First-principles data

PBEsol gives one Ni adatom on the Ti(0001) surface biaxially compressed by 1.5% (remark: the program warned about an electronic state) a shortest distance to an Ti atom at the transition state of the lowest-barrier hop of 2.29 angstrom, an adatom height at the transition state of the easiest hop, relative to the clean surface's outermost atom of 1.65 angstrom and a magnitude of the Hirshfeld atomic spin population N↑ − N↓ of the adatom at the easiest hop's saddle point of 0.01 Bohr magnetons.